Calculated properties

| crystal | system | functional | Wiberg index for Al bonding to the phenolic O of the ligand |
|---|---|---|---|
| [Al(C6H4O2)3]³⁻ in aqueous solution | octahedral, singlet, ligand bound by 6 phenolic O; ligand, in any protonation state: catecholate | ωB97M-V/SMD//B3LYP-D4 with no outer waters | 0.41 |